We ran GGA-PBEsol on m-zirconium dioxide (-4.5% biaxial strain parallel to (001), zero out-of-plane strain) (remark: doubtful) and found that its orientationally averaged effective hole mass (harmonic average) is 1.903 m_0.
We ran GGA-PBEsol on Cd3Mg4O7 (cadmium magnesium oxide) (Imm2) and found that its orientationally averaged effective hole mass (harmonic average) is 1.444 m_0.
When BiPb2TaO6 (Fm-3m) is calculated with r²SCAN, the orientationally averaged effective hole mass (harmonic average) is 0.345 m_0.
We ran PBE+D4 on Mg4As2O9 (P-3c1) (-3.6% biaxial strain in the (0001) plane) (remark: doubtful) and found that its orientationally averaged effective hole mass (harmonic average) is 1.764 m_0.
When Ga2AlPAs2 (Imm2) (ε_biax = -0.5% in the (001) plane) is calculated with GGA-PBE, the orientationally averaged effective hole mass (harmonic average) is 0.167 m_0, the elastic strain energy is 0.463 meV/atom and the mean biaxial stress (tension positive) is -0.583 GPa.
We ran r²SCAN on ScCu2GaO4 (scandium copper gallium oxide) (P-3m1) (remark: doubtful) and found that its orientationally averaged effective hole mass (harmonic average) is 1.907 m_0.
We ran GGA-PBEsol on β-lithium phosphate (Pmn21) (uniaxial [001] strain of +1.6%) and found that its orientationally averaged effective hole mass (harmonic average) is 3.321 m_0.
We ran WC on Ca2TiSnO6 (calcium titanium tin oxide) (Pmm2) (remark: doubtful) and found that its orientationally averaged effective hole mass (harmonic average) is 1.596 m_0.
We ran GGA-PBE on KAg2PS4 (I-42m) (+3% biaxial strain in the (100) plane) and found that its orientationally averaged effective hole mass (harmonic average) is 0.680 m_0.
When wurtzite gallium phosphide (ε_biax = -1.5% in the (0001) plane) is calculated with AM05, the orientationally averaged effective hole mass (harmonic average) is 0.253 m_0. As measured, unstrained GaP (F-43m) has a hole mass of 0.6 m_e (single value).
When ordered Ga0.4Al0.6As (R3m) is calculated with r2SCAN+D3(BJ), the orientationally averaged effective hole mass (harmonic average) is 0.203 m_0.
When Ga2Al2P3As (Amm2) is calculated with SCAN, the orientationally averaged effective hole mass (harmonic average) is 0.263 m_0.